tetragonal ZrTiCN [P4/mmm, tetragonal] | PBEsol | atomic volume 11.1 A^3/atom